BaAgBi (P63/mmc), (10-12) surface by DFT-PBE => surface energy γ 0.47 J/m2
antiperovskite Ca3PbO (Pm-3m), (1 1 0) surface, alternative termination by DFT (r2SCAN) (remark: may be polar) => surface energy γ 1.33 J/m2
LuNiC2 (Amm2), (1 0 0) surface, non-spin-polarized by r2SCAN+rVV10 => surface energy γ 2.23 J/m2
Pt2ZrIn (Fm-3m), (111) surface by DFT (r2SCAN) => surface energy γ 1.30 J/m2
wurtzite BeO (P6_3mc), (11-20) surface by r2SCAN+rVV10 => surface energy γ 1.84 J/m2
TaTe2Cl2 (P-1), (0 0 1) surface by r2SCAN+rVV10 => surface energy γ 0.14 J/m2
Ba4BiAs (P4/nmm), (0 0 1) surface by DFT-PBE => surface energy γ 0.29 J/m2
NaNb3O3 (Pm-3m), (310) surface by DFT (r2SCAN) => surface energy γ 1.13 J/m2
hexagonal NiSb, (10-10) surface, non-spin-polarized by r2SCAN+rVV10 => surface energy γ 1.14 J/m2
marcasite-type RuP2, (0 0 1) surface by DFT (r2SCAN) => surface energy γ 1.84 J/m2
LaRhAs (P4/nmm), (0 0 1) surface by r2SCAN+rVV10 => surface energy γ 0.63 J/m2
Yb2MgSi2 (P4/mbm), (2 0 1) surface by r2SCAN+rVV10 => surface energy γ 1.26 J/m2
LaRuB2 (Pnma), (0 1 1) surface by DFT-PBE => surface energy γ 1.20 J/m2
ordered Mg0.75Zn0.25O (Pm-3m), (1 0 0) surface by DFT (r2SCAN) => surface energy γ 1.02 J/m2
CaSn3 (Pm-3m), (1 1 1) surface by DFT-PBE => surface energy γ 0.44 J/m2
CsLa2H2S2 (R-3m), (10-17) surface by DFT (r2SCAN) => surface energy γ 0.49 J/m2